DFT results

Formula & System & Method & d$_{NN}$(Ge–S) at q = +2 [Å] & Displacement of Ge from the lattice site in charge state +2 [Å] \\
\hline
sphalerite (ZnS) & Ge on the Zn site (Ge$_\text{Zn}$) & r2SCAN & 2.25 & 0.01 \\